DFT (PBEsol) run on ordered In0.5Al0.5P0.5As0.5 in Pmm2, no. 25, under biaxial strain of +1.5% in the (001) plane, other dimensions fixed finished: energy difference ΔE with respect to the unstrained lattice = 5.046 meV atom⁻¹, mean in-plane stress σ∥ (positive = tensile) = 2.201 GPa
SevenNet-0 (machine-learned potential) run on PtPb4 in P4/nbm, no. 125, -0.75% biaxial strain parallel to (100) finished: energy difference ΔE with respect to the unstrained lattice = 0.601 meV atom⁻¹, mean in-plane stress σ∥ (positive = tensile) = -0.454 GPa